Computed values

At the DFT (r2SCAN) level, tetragonal Ir2RuMn in P4/mmm shows a stiffness coefficient c11 of 408 GPa, a stiffness coefficient c12 of 177 GPa, a stiffness coefficient c13 of 194 GPa, a stiffness coefficient c33 of 436 GPa, a stiffness coefficient c44 of 207 GPa and a stiffness coefficient c66 of 217 GPa.
At the DFT (r2SCAN) level, Ti6V2Mo in P-1 shows a stiffness coefficient c44 of 39.0 GPa, a stiffness coefficient c55 of 48.3 GPa, a stiffness coefficient c66 of 45.3 GPa, a stiffness coefficient c14 of -6.4 GPa, a stiffness coefficient c15 of -2.8 GPa and a stiffness coefficient c16 of -3.5 GPa.
At the r2SCAN+rVV10 level, orthorhombic ZnBa2S3 in Pnma shows a stiffness coefficient c44 of 26.0 GPa, a stiffness coefficient c55 of 32.0 GPa and a stiffness coefficient c66 of 27.0 GPa.
At the r2SCAN+rVV10 level, BiSbF8 in P21/m shows a stiffness coefficient c44 of 15.9 GPa, a stiffness coefficient c55 of 22.2 GPa, a stiffness coefficient c66 of 12.8 GPa, a stiffness coefficient c15 of 3.3 GPa, a stiffness coefficient c25 of -5.1 GPa and a stiffness coefficient c35 of 2.0 GPa.
According to r2SCAN+rVV10, monoclinic C12H28Cd3N30O2 in C2 has a stiffness coefficient c44 of 11.0 GPa, a stiffness coefficient c55 of 14.6 GPa, a stiffness coefficient c66 of 9.8 GPa, a stiffness coefficient c15 of 2.2 GPa, a stiffness coefficient c25 of 8.0 GPa and a stiffness coefficient c35 of -1.9 GPa.
At the DFT (r2SCAN) level, cubic AgCo6Y12 in Im-3 shows a stiffness coefficient c11 of 73.7 GPa, a stiffness coefficient c12 of 36.0 GPa and a stiffness coefficient c44 of 27.6 GPa.
At the r2SCAN+rVV10 level, C12H10Cl2N2Zn in P-1 shows a stiffness coefficient c11 of 17.4 GPa, a stiffness coefficient c12 of 11.5 GPa, a stiffness coefficient c13 of 11.4 GPa, a stiffness coefficient c22 of 25.4 GPa, a stiffness coefficient c23 of 11.8 GPa and a stiffness coefficient c33 of 19.5 GPa.
According to DFT (r2SCAN), Ca2LaSbO6 in R-3 has a stiffness coefficient c15 of -13.9 GPa.